Calculated properties

r2SCAN + harmonic transition-state theory run on Mo2C (Pbcn), F migration by the interstitial mechanism, in the slowest direction, along [100] (remark: not checked against measurements) finished: log10 diffusivity (m²/s, T = 100 °C) = -33.2, log10 diffusivity (m²/s, T = 400 °C) = -21.6, log10 diffusivity (m²/s, T = 800 °C) = -16.2, diffusion E_a (local Arrhenius slope, 400 °C) = 1.93 eV, common logarithm of the diffusion frequency factor D₀ in m²/s at 400 °C = -7.1